Calculated properties

At the RPBE level, regular hafnium-oxygen bond near the interface of amorphous HfO2 on amorphous In2O3 (2.0 Å into the amorphous HfO2 from interface 1, total charge 0, reaction: among the atoms of Hf-O + HF, a step that breaks In-O, In-O, In-O, In-O, In-O, Hf-O, Hf-O, Hf-F, Hf-O, Hf-O and Hf-F and forms In-O, In-O, In-O, In-O, Hf-O, Hf-O, Hf-F, Hf-F, Hf-O and Hf-O) (remark: one path at one site in one model; may include a change elsewhere in the stack; not checked against measurements) shows a ΔE_rxn of 0.41 eV. According to HISS, an unsaturated bond on a Ga atom bonded to three N atoms, close to the interface of Si3N4 on the polar faces of GaN (0.6 Å into the GaN from interface 1, the Ga face, (0001), of GaN against Si3N4, total charge 0, reaction: among the atoms of Ga-H + HF, a step that breaks Ga-H, Ga-F, Si-F and N-H and forms Ga-F and H-H) (remark: one path at one site in one model; not checked against measurements) has a ΔE_rxn of 0.59 eV. According to r2SCAN, near-interfacial V_O in an amorphous HfO2/Al2O3 bilayer, both layers amorphous (0.1 Å into the amorphous Al2O3 from interface 1, total charge +2, reaction: H in the O vacancy + H on a nearby anion → the vacancy + H2) (remark: one path at one site in one model; not checked against measurements) has a ΔE_rxn of -0.39 eV. At the LC-ωPBE level, a Si dangling bond (backed by two Si and one O) near the interface of SiO2 on Si(001) (model 3) (0.7 Å into the Si from interface 2, total charge 0, reaction: Si• + HF → Si-F + H) (remark: one path at one site in one model; the released atom ends up bonded, not free; not checked against measurements) shows a ΔE_rxn of -0.71 eV. According to LC-ωPBE, a Ga dangling bond (backed by three N) near the interface of SiO2 on the polar faces of Al0.25Ga0.75N (0.6 Å into the Al0.25Ga0.75N from interface 1, the metal face, (0001), of Al0.25Ga0.75N against SiO2, total charge 0, reaction: among the atoms of Ga• + HF, a step that breaks O-H and forms O-H) (remark: one path at one site in one model; the reactants have a lower arrangement; not checked against measurements) has a ΔE_rxn of 0.41 eV. At the HSE06 level, a threefold-coordinated Si atom (C_3≡Si•) near the interface of SiO2 on polar 4H-SiC faces (0.8 Å into the 4H-SiC from interface 1, the Si face, (0001), of 4H-SiC against SiO2, total charge 0, reaction: Si-H + NH3 → Si-NH2 + H2) (remark: one path at one site in one model; the bonds that change differ from those named; not checked against measurements) shows a ΔE_rxn of 0.18 eV. At the HSE06 level, an N dangling bond (backed by three Ga) near the interface of Al2O3 on Al0.25Ga0.75N(0001) (1.0 Å into the Al0.25Ga0.75N from interface 2, the N face, (000-1), of Al0.25Ga0.75N against Al2O3, total charge +1, reaction: among the atoms of N-H + H on an anion, a step that breaks N-H and O-H and forms N-H and O-H) (remark: one path at one site in one model; not checked against measurements) shows a ΔE_rxn of 0.00 eV. According to r2SCAN+rVV10, regular hafnium-oxygen bond near the interface of amorphous HfO2 on amorphous InGa3Zn2O8 (3.0 Å into the amorphous HfO2 from interface 1, total charge 0, reaction: Hf-O + H2 → Hf-H + H-O) (remark: one path at one site in one model; the reactants have a lower arrangement; the products have a lower arrangement; not checked against measurements) has a ΔE_rxn of 0.15 eV. At the HISS level, near-interfacial V_O in an amorphous HfO2/InGaZn4O7 bilayer, both layers amorphous (0.9 Å into the amorphous InGaZn4O7 from interface 2, total charge +2, reaction: H in the O vacancy + H on a nearby anion → the vacancy + H2) (remark: one path at one site in one model; the H2 is bound to the site; an end point may not be fully relaxed; the end is hardly a minimum; the path dips below its start; not checked against measurements) shows a ΔE_rxn of 2.26 eV. According to RPBE, a Si dangling bond (backed by two O and one Si) near the interface of SiO2 on Si0.75Ge0.25(110) strained to Si (1.4 Å into the amorphous SiO2 from interface 1, total charge 0, reaction: Si• + H2O → Si-OH + H) (remark: one path at one site in one model; the released atom ends up bonded, not free; an end point may not be fully relaxed; the path dips below its start; not checked against measurements) has a ΔE_rxn of -0.53 eV. According to HISS, an N dangling bond (backed by three Ga) near the interface of Al2SiO5 on GaN(0001) (1.1 Å into the GaN from interface 2, the N face, (000-1), of GaN against Al2SiO5, total charge 0, reaction: N• + H2 → N-H + H) (remark: one path at one site in one model; the start was held apart, and is no minimum; the released atom ends up bonded, not free; not checked against measurements) has a ΔE_rxn of -0.96 eV. At the HSE06 level, a threefold-coordinated As atom (two Ga neighbors, one Al neighbor, one dangling bond) near the Al2O3/As-terminated GaAs(001) interface (1.0 Å into the GaAs from interface 2, the lower As-terminated (001) face of GaAs against Al2O3, total charge +1, reaction: among the atoms of As-H + H in a bond of the channel, a step that breaks As-Al and As-H and forms As-H and Ga-As) (remark: one path at one site in one model; not checked against measurements) shows a ΔE_rxn of -1.03 eV.